Calculated properties

When YLa4Li (P6_3/mmc) is calculated with r2SCAN meta-GGA, the net magnetization is 0.00 μB per atom.